DFT results

Q: What does a mean-field microkinetic model on RPBE//rev-vdW-DF2 (worse than guessing on published processes) give for thermal atomic layer deposition of IrSi from cyclopentadienyliridium dicarbonyl and then SiH<sub>2</sub>I<sub>2</sub> on the silicon-terminated IrSi(011) surface (lattice parameters b < a < c) (doses: 10 Pa for 2 s then 100 Pa for 10 s, with 5 s purges) (remark: this model missed its lab check; growth from the precursor alone may be false; the precursor already loosens a ligand as it lands; the model has no sink for the precursor's carbon, so any that stays limits growth; some by-products' volatility is assumed; no growth of IrSi; that may be false, as this functional puts deposition too far uphill; not yet steady)?
A: The net areal density of Ir atoms added per cycle at 100 °C is 0.00 atoms/nm², the net areal density of Si atoms added per cycle at 100 °C is 0.013 atoms/nm², the net areal density of Ir atoms added per cycle at 200 °C is 0.00 atoms/nm² and the net areal density of Si atoms added per cycle at 200 °C is 0.020 atoms/nm².

Q: What does transition-state theory on HSE06-D3(BJ)//r²SCAN+rVV10 give for the reaction CF3COOH → C2O2F3* + H* on amorphous Al<sub>2</sub>O<sub>3</sub> surface with an OH density of 7.2 nm⁻² (lateral cell area 1.11 nm², under 10 Pa of gas) (remark: r2SCAN+rVV10 missed its lab check on sticking probabilities; no saddle was found; one patch of a glass that a learned potential made; the slab has a lower form)?
A: The log10 of forward reaction events per site per second at 250 °C, disregarding the reverse reaction is 4.3.

Task: estimate the DFT (PBEsol) result for the Al site occupied by Y in a stack of amorphous Al<sub>2</sub>O<sub>3</sub> between two Mo(110) contacts with an extra 6.2 O per nm² (distance 2.4 Å to the electrode's outermost atomic plane, interface 1, bonds to 5 O, 8.9×10¹³ cm⁻²) (remark: one site in one model; only its sign was checked against measurements).
Answer: shift of the metal/oxide barrier for electrons (positive toward higher effective work function) 0.04 eV

Task: estimate the LAK with a full core hole on r²SCAN geometries result for the mean spectrum of 8 random O atoms in amorphous In-Ga-Zn-O (In:Ga:Zn = 1:1:2) (defect-free quenched configuration #3, spectral broadening 1 eV, measured ZnO peak used as the energy calibration standard) (remark: not checked against measurements; a learned potential made the glass).
Answer: O K-edge XAS cross section at the maximum of the sole peak 0.95 Mb

Task: estimate the RPBE//r²SCAN+rVV10 result for the etch step (*O)3SiF + HF(g) → (*O)2SiF2 + *OH (HF breaking the Si-O back bond, with a neighbouring group of the surface as the proton's relay) on amorphous SiO<sub>2</sub> surface with an OH density of 4.1 nm⁻² (four-coordinate silicon site, initial bond distances 1.59 Å to fluorine and 1.60, 1.63 and 1.63 Å to oxygen, 1.45 nm² cell) (remark: not checked against measurements; one patch of a glass that a learned potential made; one site of one small amorphous model; the reference surface relaxed to a lower form; the surface is metastable, as it has a lower form).
Answer: binding energy of the reactant on the surface before reaction (negative if bound) -0.29 eV, reaction energy ΔE<sub>r</sub> from the isolated reactants to the product -1.21 eV and reaction energy ΔE = E(product) − E(separated reactants), most favorable site found -1.30 eV

Q: What does rev-vdW-DF2 give for solid Ni(C4H11NO)(acac)2 (C4H11NO has SMILES CN(C)CCO) (crystalline molecular solid, P-1 symmetry, primitive-cell Z = 2) (remark: this method missed its lab check on differences between like compounds; probably too high, as the crystal has no thermal expansion or disorder)?
A: The Δ<sub>sub</sub>S at 298 K and 1 bar is 277 J/(mol K).

Task: estimate the PBE0-D3(BJ)//ωB97X-D3(BJ) result for gaseous GaMe2(AsH3) (name: (arsine)dimethylgallium) (remark: not checked against measurements).
Answer: vertical ionization energy 6.20 eV, adiabatic IP 5.26 eV, vertical electron affinity 0.37 eV, adiabatic EA 0.87 eV and first VDE of the corresponding monoanion 1.19 eV

Q: What does transition-state theory on rev-vdW-DF2//r²SCAN+rVV10 give for the reaction [C4H10O3P]H* + Hf(NMe2)4 → [C4H10O3P]Hf(NMe2)3* + HNMe2 (Hf(NMe2)4 = tetrakis(dimethylamido)hafnium) at a full inhibitor layer of butylphosphonic acid (bound by BuPO3H2 + OH* → PC4H10O3* + H2O; 3.3 per nm²) on amorphous HfO<sub>2</sub> surface with an OH density of 6.7 nm⁻² (lateral cell area 1.19 nm², under 10 Pa of gas) (remark: not checked against measurements; from a constrained structure, not a true saddle; one patch of a glass that a learned potential made; the top may be a constrained point on the way into the layer; with estimated vibrations)?
A: The Arrhenius E<sub>a</sub> of the reaction from the adsorbed state at 250 °C is 0.43 eV, the log k (base 10, k in s⁻¹) for the surface reaction from the adsorbed state at 250 °C is 3.4, the log10 of the reverse rate constant in s⁻¹ at 250 °C is 6.8 and the decadic logarithm of the reaction probability per incident molecule at 250 °C is -10.1.

Q: What does optB88-vdW//rev-vdW-DF2 give for the bond scission of adsorbed CHCHCHCH(C)O that gives CHCCHCH(C)O* and H* on molybdenum (111) (remark: not checked against measurements)?
A: The reaction energy at infinite separation of the adsorbed species is 0.10 eV.

Q: What does scalar-relativistic CCSD(T) give for the selenium–molybdenum neutral-atom pair in isolation (lowest-energy electronic solution found, head-on encounter, energy as E<sub>CM</sub>) (remark: not checked against measurements; less sure, as one determinant describes the pair poorly)?
A: The distance of closest approach at 100 eV is 1.123 Å.

Q: What does r²SCAN+rVV10 give for the reaction O-H* + O-MoF5* → (O)2MoF4* + HF (later ligand exchange; following O-H* + MoF6 → O-MoF5* + HF; the grafted Mo is bonded to one O and one OH of the surface) on amorphous InGaZnO<sub>4</sub> surface with an OH density of 6.9 nm⁻² (1.16 nm² slab cell) (remark: not checked against measurements; one patch of a glass that a learned potential made)?
A: The reaction energy including product desorption is 1.07 eV, the reaction energy to separated products at the most favorable site found is 0.76 eV, the reaction energy, final state = products on the surface before desorption is 0.64 eV and the desorption energy E<sub>des</sub> (gaseous product) is 0.43 eV.

Task: estimate the ωB97M-V//ωB97X-D3(BJ) result for the gas-phase dissociative ionization e⁻ + Si(SiMe3)Cl2 → SiCl2⁺ + SiMe3 + 2 e⁻ (remark: not checked against measurements).
Answer: 0 K thermochemical limit for the reaction 11.32 eV

Task: estimate the PBEsol on r²SCAN geometries result for Ag-site Mo at the (111) ISF in silver (Fm-3m, #225) (remark: not checked against measurements; this method finds another magnetic state).
Answer: E<sub>seg</sub> at the site nearest the fault plane, negative for binding 0.061 eV and segregation energy at the lowest-energy site near the fault (negative = bound) 0.004 eV

Q: What does HSE06 at r²SCAN's lattice give for Al on Si's site next to C on Si's site in β-Si3N4 (P63/m) (charge -1, Cs symmetry)?
A: The length of the shortest C–N bond at the defect center is 1.453 Å.

Q: What does transition-state theory on ωB97M-V//r²SCAN+rVV10 give for H2O adsorbed on a full inhibitor layer of butanethiol (bound by BuSH + OH* → C4H9S* + H2O; 3.0 per nm²) on hydroxylated monoclinic ZrO2(-111), with 4.5 bridging OH per nm² (1.33 nm² cell) (remark: r2SCAN+rVV10 missed its lab check on layers' densities and losses)?
A: The Arrhenius activation energy for molecular desorption (250 °C) is 0.82 eV, the log10(k<sub>des</sub>/s⁻¹) for molecular desorption at 150 °C is 6.5, the log10(k<sub>des</sub>/s⁻¹) for molecular desorption at 250 °C is 8.4, the log10(k<sub>des</sub>/s⁻¹) for molecular desorption at 350 °C is 9.6 and the log10(k<sub>des</sub>/s⁻¹) for molecular desorption at 450 °C is 10.5.

Q: What does RPBE//r²SCAN+rVV10 give for the ligand transfer F* + SiHCl(CH3)2 → Cl* + SiHF(CH3)2, which hands Cl to the added Zr atom (originally bonded to 6 F) on β-ZrF4(100) with one added ZrF4 unit (1.54 nm² cell) (remark: r2SCAN+rVV10 missed its lab check on barriers; a lower path may exist)?
A: The E<sub>a</sub> from the adsorbed state is 0.76 eV, the energy of the TS referenced to the separated reactants is 0.83 eV, the barrier for the reverse step, starting from the adsorbed products is 0.90 eV and the max_(i<j) (E<sub>j</sub> − E<sub>i</sub>) along the reaction path, including desorption is 0.83 eV.